Computed values

[PET-OMAD-S (machine-learned potential)] Zr4CN3 (Cmmm), +2% uniaxial strain along [001]: energy difference ΔE with respect to the unstrained lattice = 4.463 meV atom⁻¹, stress along the uniaxial loading direction (positive for tension) = 6.156 GPa
[GFN1-xTB (tight binding)] MgAg₆Cl₈ (Fm3̄m), (110) biaxial strain, ε = -0.8%: energy difference ΔE with respect to the unstrained lattice = 0.506 meV atom⁻¹, average in-plane stress (tensile positive) = -0.447 GPa
[CHGNet 0.3.0 (machine-learned potential)] violarite (FeNi₂S₄) (Fd3̄m), (111) biaxial strain, ε = -1.5%: energy difference ΔE with respect to the unstrained lattice = 2.113 meV atom⁻¹, average in-plane stress (tensile positive) = -1.480 GPa
[PET-OMAD-S (machine-learned potential)] Ba₂ZrTiO₆ (P4mm), -3% biaxial strain parallel to (110), zero out-of-plane strain: energy difference ΔE with respect to the unstrained lattice = 28.33 meV atom⁻¹, average in-plane stress (tensile positive) = -12.05 GPa
[PET-OMat-S (machine-learned potential)] TaNbCN (R3m), -2% biaxial strain in the (10-10) plane: energy difference ΔE with respect to the unstrained lattice = 14.82 meV atom⁻¹, average in-plane stress (tensile positive) = -10.76 GPa
[r2SCAN+D3(BJ)] Hf₃Zr₂S₃Se₇ (P3m1), (0001) biaxial strain, ε = +1.5%: energy difference ΔE with respect to the unstrained lattice = 5.036 meV atom⁻¹, average in-plane stress (tensile positive) = 2.155 GPa
[PBE] TiSi₂O₆ (C222), strained +3% in shear between [001] and [100]: energy difference ΔE with respect to the unstrained lattice = 0.871 meV atom⁻¹, shear stress component = 0.637 GPa
[PET-OMat-S (machine-learned potential)] MgCdZn₂O₄ (Amm2), +0.8% [010] uniaxial strain: energy difference ΔE with respect to the unstrained lattice = 0.274 meV atom⁻¹, stress along the uniaxial loading direction (positive for tension) = 0.777 GPa
[PBE] niobium monoarsenide (NbAs) (I4₁md), (001) biaxial strain, ε = -2.4% (remark: doubtful): energy difference ΔE with respect to the unstrained lattice = 19.34 meV atom⁻¹
[Stillinger-Weber (force field)] ordered Hg₀.₅Zn₀.₅Te (P4̄m2), -0.75% [110] uniaxial strain: energy difference ΔE with respect to the unstrained lattice = 0.194 meV atom⁻¹, stress along the uniaxial loading direction (positive for tension) = -0.266 GPa
[r²SCAN] MgO (Fm-3m), -1.5% biaxial strain in the (111) plane: energy difference ΔE with respect to the unstrained lattice = 5.640 meV atom⁻¹, average in-plane stress (tensile positive) = -6.665 GPa
[WC] LaH₂F (P6/mmm), +1.6% uniaxial deformation along [112̄0], cell otherwise fixed: energy difference ΔE with respect to the unstrained lattice = 1.237 meV atom⁻¹, stress along the uniaxial loading direction (positive for tension) = 1.679 GPa
[CHGNet 0.3.0 (machine-learned potential)] Ti5Si3C (P63/mcm), +1.5% biaxial strain in the (0001) plane: energy difference ΔE with respect to the unstrained lattice = 4.539 meV atom⁻¹, average in-plane stress (tensile positive) = 3.322 GPa
[PBEsol] indium(II) sulfide (InS), two-dimensional crystal, +2.4% uniaxial strain along the shortest lattice vector, other dimensions fixed: energy difference ΔE with respect to the unstrained lattice = 3.467 meV atom⁻¹, σ2D (uniaxial, tensile positive) = 1.470 N/m
[PBE] Ge₂SiN₄ (Imma), (001) biaxial strain, ε = -3% (remark: doubtful): energy difference ΔE with respect to the unstrained lattice = 25.01 meV atom⁻¹
[PET-OMat-S (machine-learned potential)] LuYCo4 (F-43m), -2% uniaxial strain along [110]: energy difference ΔE with respect to the unstrained lattice = 1.554 meV atom⁻¹, stress along the uniaxial loading direction (positive for tension) = -1.702 GPa